Simulation summary

Formula; Case; Method; Remark; Result
clean Cu(111) surface; "reaction Ru(tmm)(CO)3 → Ru(CO)3* + tmm* (Ru(tmm)(CO)3 = tricarbonyl(trimethylenemethane)ruthenium) at a full inhibitor layer of benzenethiol (bound by PhSH → C6H5S* + ½ H2; 5.4 per nm²), less one molecule per cell,, 1.48 nm² surface unit cell, gas-phase pressure of 10 Pa"; transition-state theory on r²SCAN+rVV10; "not checked against measurements; a lower path may exist; from a constrained structure, not a true saddle; includes a rearrangement of the surface; the final products' energy is unknown; the inhibitors move aside, over an unknown barrier; the top may be a constrained point on the way into the layer; with estimated vibrations"; "log10 of the net turnover frequency in s⁻¹ at 150 °C, neglecting competing reactions -45.9; log10 of the net turnover frequency in s⁻¹ at 250 °C, neglecting competing reactions -37.4; log10 of the net turnover frequency in s⁻¹ at 350 °C, neglecting competing reactions -31.5"
a-Al₂O₃ (7.2 OH/nm²); "WOCl4 adsorbed on a full inhibitor layer of aniline (bound by aniline + OH* → C6H6N* + H2O; 4.5 per nm²), supercell area of 1.11 nm²"; optB88-vdW//r²SCAN+rVV10; "not checked against measurements; one patch of a glass that a learned potential made; the slab has a lower form"; molecular E_ads, negative for exothermic adsorption -0.68 eV
clean TiN(100); "reaction C4H10N* + H2 → BuNH2 + H* at a full inhibitor layer of butylamine (bound by BuNH2 → C4H10N* + ½ H2; 5.6 per nm²), 1.78 nm² surface unit cell, gas-phase pressure of 10 Pa"; transition-state theory on r²SCAN+rVV10; "this method missed its lab check on layers' densities and losses; with estimated vibrations"; "log10 of the net turnover frequency in s⁻¹ at 150 °C, neglecting competing reactions -11.4; log10 of the net turnover frequency in s⁻¹ at 250 °C, neglecting competing reactions -7.6; log10 of the net turnover frequency in s⁻¹ at 350 °C, neglecting competing reactions -5.2; log10 of the net turnover frequency in s⁻¹ at 450 °C, neglecting competing reactions -3.4"
amorphous HfO2 with 6.7 OH per nm²; "reaction Hf(NMe2)4 → HfC8H24N4(H)* (in which the surface's O-H bond parts, with what it took from the surface in brackets; Hf(NMe2)4 = tetrakis(dimethylamido)hafnium) at a full inhibitor layer of butyltrihydroxysilane (bound by Si(nBu)(OH)3 + OH* → SiC4H11O3* + H2O; 4.2 per nm²), 1.19 nm² cell, gas at 10 Pa"; transition-state theory on HSE06-D3(BJ)//r²SCAN+rVV10; "not checked against measurements; from a constrained structure, not a true saddle; one patch of a glass that a learned potential made; the product can fall back, so it assumes a further step that takes 1 s; the reference layer relaxed to a lower form; the top may be a constrained point on the way into the layer; with estimated vibrations"; "log10 of the net turnover frequency in s⁻¹ at 150 °C, neglecting competing reactions -12.3; log10 of the net turnover frequency in s⁻¹ at 250 °C, neglecting competing reactions -13.7; log10 of the net turnover frequency in s⁻¹ at 350 °C, neglecting competing reactions -14.8"
clean Ru(10-10) surface; reaction Hf(NMe2)4 → Hf(NMe2)3* + NMe2* (Hf(NMe2)4 = tetrakis(dimethylamido)hafnium), supercell area of 0.92 nm²; rev-vdW-DF2//r²SCAN+rVV10; "not checked against measurements; its electronic state is in doubt; r2SCAN+rVV10's magnetism here may be an artefact"; energy change from isolated reactants to adsorbed products, surface annealed -4.02 eV
amorphous SiO2 with 4.1 OH per nm²; "tris(tert-butoxy)(hydroxy)silane adsorbed on a full inhibitor layer of (dimethylamino)trimethylsilane (bound by SiMe3(NMe2) + H* → SiC3H9* + C2H7N; 2.8 per nm²), 1.45 nm² cell, gas at 10 Pa"; transition-state theory on r²SCAN+rVV10; "not checked against measurements; one patch of a glass that a learned potential made; the slab has a lower form; with estimated vibrations"; common logarithm of the fraction of sites occupied by the intact molecule at equilibrium at 250 °C, disregarding reactions -9.5
bare W(110); "MoF6 adsorbed on a full inhibitor layer of (dimethylamino)trimethylsilane (bound by SiMe3(NMe2) → SiC5H14N* + ½ H2; 2.0 per nm²), less one molecule per cell,, 1.48 nm² cell, gas at 10 Pa"; transition-state theory on r²SCAN+rVV10; "not checked against measurements; with estimated vibrations"; common logarithm of the fraction of sites occupied by the intact molecule at equilibrium at 400 °C, disregarding reactions 0.0